First-principles data

formula, space group, system, method, result
SnPtS₂Se₂, -, "two-dimensional structure, +1.6% in-plane biaxial strain", PBE, hole eff. mass (directional harmonic avg.) 0.425 m_0; strain energy 5.302 meV/atom; average in-plane stress (tensile positive) 1.386 N/m
TiSiO4, I41md, -, PBEsol, hole eff. mass (directional harmonic avg.) 1.624 m_0